* Sc6Se5 (C2/m), (110) surface, 10.8 Å film: DFT-HSE06 density of states within about 0.2 eV of the Fermi level 0.416 states/eV per atom
* (100)-oriented Cu2In2Sb surface (#12), thickness t = 12.9 Å: DFT-PBEsol work function 4.12 eV